Calculated properties

With hybrid DFT (HSE06), we obtain for Al2BiLaO6 (P4/mmm, no. 123) a computed smallest direct gap of 4.567 eV.
With Stillinger-Weber (force field), we obtain for Zn3CdS2Te2 (R3m, no. 160) a Hill shear modulus of 30.90 GPa, an E_Hill of 82.79 GPa, an elastic tensor component C11 of 148.0 GPa, an elastic tensor component C12 of 73.72 GPa, an elastic tensor component C13 of 56.61 GPa and an elastic tensor component C33 of 115.3 GPa.
Calculations on MgAu5Hg2 (I4/mmm) with WC yield a computed VBM–CBM gap of 0.00 eV.
With r2SCAN+D3(BJ), we obtain for Pt3S2Se2Te2 (P3m1, no. 156) an a-axis lattice constant of 3.787 Å, a lattice constant c of 15.27 Å, a theoretical density of 9.300 g/cm3 and a ⟨dNN⟩ of 2.527 Å.
Calculations on Ag14RhCo (Cmmm, no. 65) with hybrid DFT (HSE06) yield a computed VBM–CBM gap of 0.00 eV.
With DFT (PBEsol), we obtain for AuNi4Tb (F-43m, no. 216) a cell volume per atom of 13.4 Å^3/atom.
With DFT (PBEsol), we obtain for CuFe4Hf (F-43m, no. 216) a softest optical mode frequency at q = 0 (negative if unstable) of 146.0 cm^-1.
With r2SCAN-L, we obtain for nickel monoaluminide (NiAl) (P213, no. 198) a D(E) averaged from about 0.2 eV below to about 0.2 eV above EF of 0.357 states/eV per atom.
Calculations on FeBe5 (F-43m, no. 216) with optB88-vdW+SOC yield a D(E) averaged from about 0.2 eV below to about 0.2 eV above EF of 0.538 states/eV per atom, a highest spin magnetic moment among all atomic sites of 1.249 μ_B and a maximum absolute local orbital moment of 0.100 μ_B.
With SevenNet-0 (machine-learned potential), we obtain for Sc4N (Cmce, no. 64) (remark: doubtful: it relaxed to a cell whose proportions differ from the given one's by over 8%) a softest optical mode frequency at q = 0 (negative if unstable) of -54.53 cm^-1.
With PET-OMat-S (machine-learned potential), we obtain for Co2Sc4Li (R-3m, no. 166) an elastic tensor component C44 of 30.33 GPa, a Poisson's ratio (Voigt–Reuss–Hill average) of 0.384, a polycrystalline P-wave velocity of 4.943 km s⁻¹, a transverse elastic wave velocity in the polycrystal of 2.147 km s⁻¹ and a θD from elastic constants of 275.4 K.
With DFT (r2SCAN), we obtain for Ti3Te (Pm-3n, no. 223) (+2% uniaxial deformation along [001], cell otherwise fixed) a D(E) averaged from about 0.2 eV below to about 0.2 eV above EF of 1.444 states/eV per atom, an elastic strain energy of 4.703 meV/atom and a uniaxial stress σ (positive in tension) of 4.012 GPa.
With DFT (r2SCAN), we obtain for lead hafnate (PbHfO3) (Amm2, no. 38) a theoretical density of 10.15 g/cm3, a ⟨dNN⟩ of 2.101 Å, an a-axis lattice constant of 4.109 Å, a b lattice parameter of 5.827 Å, a lattice constant c of 5.923 Å and a ⟨d⟩ from the Hf site to its 6 NNs of 2.080 Å.
With DFT (r2SCAN), we obtain for Ag5Cu3 (P4/mmm) a formation energy from the elements of 0.04 eV atom⁻¹.
With PET-OMAD-S (machine-learned potential), we obtain for CaWAs3 (C2/m) a bulk modulus K of 34 GPa.
With PBEsol+DMFT, we obtain for gamma-MoC (P-6m2) a largest persistent d-electron local moment in the paramagnet of 0.072 μ_B, a maximum equal-time d-shell moment of 1.704 μ_B and an effective mass enhancement of 1.061.
Calculations on Y2Ba2O4IBr (P4mm, no. 99) with SevenNet-0 (machine-learned potential) yield a softest optical mode frequency at q = 0 (negative if unstable) of -35.99 cm^-1.
Calculations on GaMnSr (P4/nmm, no. 129) with DFT (PBEsol) yield a mL (most magnetic element) of 0.018 μ_B, a Poisson's ratio (Voigt–Reuss–Hill average) of 0.224, a polycrystalline P-wave velocity of 3.571 km s⁻¹, a transverse elastic wave velocity in the polycrystal of 2.130 km s⁻¹ and a θD from elastic constants of 245.3 K.
Calculations on Cu2BaO2 (I41/amd, no. 141) with optB88-vdW yield a mh* (harmonic average over directions) of 0.919 mₑ.
Calculations on Co3PdGeSi3 (R3, no. 146) (P = 20 GPa) with WC yield a D(E) averaged from about 0.2 eV below to about 0.2 eV above EF of 0.409 states/eV per atom.
Calculations on IrTiSr2O6 (C2/m, no. 12) (using the Sr2HfIrO6 cell parameters) with DFT (r2SCAN) yield a bulk modulus K of 139 GPa.
With HSE12s, we obtain for VAu3SSe3 (R3m, no. 160) (remark: without LO-TO splitting) a highest phonon wavenumber at q = 0 (without LO–TO splitting) of 399 cm^-1.
Calculations on AlIn3YN5 (Imm2, no. 44) (using the ScIn3AlN5 cell parameters) with DFT (r2SCAN) yield a bulk modulus K of 176 GPa.
When SiC (P63mc) is measured, the formation enthalpy is -66.6 kJ/mol (4H). With hybrid DFT (HSE06), we obtain for 4H-silicon carbide (P63mc symmetry prior to optimization) (remark: doubtful: it includes the strain energy of another functional's geometry) a formation energy from the elements of -0.31 eV atom⁻¹.
Calculations on Ga5InP2Sb4 (P3m1, no. 156) with DFT (r2SCAN) yield an a-axis lattice constant of 4.212 Å, a lattice constant c of 20.99 Å, a theoretical density of 5.212 g/cm3, a ⟨dNN⟩ of 2.540 Å, a minimum first-shell coordination distance d_min of P of 2.372 Å and a maximum first-shell P–neighbour separation r_max of 2.528 Å.
Calculations on TbNaSe2 (R-3m, no. 166) (biaxially strained by -1.5% in the (11-20) plane) with hybrid DFT (HSE06) yield a highest spin magnetic moment among all atomic sites of 5.908 μ_B.
With rev-vdW-DF2, we obtain for SnZn2C2 (Imm2, no. 44) a cell volume per atom of 15.7 Å^3/atom.
Calculations on FeRb2F5 (P4/mmm, no. 123) (uniaxial [001] strain of +3%) with PBEsol+DMFT yield a largest persistent d-electron local moment in the paramagnet of 4.799 μ_B and a maximum equal-time d-shell moment of 4.817 μ_B.
Calculations on TaRb2FrTe4 (P-42c, no. 112) (ordered, space group P222, 33% unlike pairs) with optPBE-vdW yield a CBM effective mass of 0.79 mₑ.
Calculations on Zn2CdO3 (I-4m2, no. 119) with GW (G0W0 from PBE) yield a computed VBM–CBM gap of 0.90 eV.
With DFT (r2SCAN), we obtain for GaHf4C3 (P63/mmc, no. 194) an a-axis lattice constant of 3.290 Å, a lattice constant c of 24.43 Å, a theoretical density of 11.89 g/cm3 and a ⟨dNN⟩ of 2.340 Å.
With DFT (PBEsol), we obtain for BaKP (F-43m, no. 216) (biaxially strained by +1.2% in the (110) plane) a computed smallest direct gap of 1.238 eV.